DFT results

Zr2Mo3Ir [R-3m]; SevenNet-l3i5 (machine-learned potential) (remark: without LO-TO splitting); maximum zone-center phonon frequency (no LO-TO splitting) 263 cm-1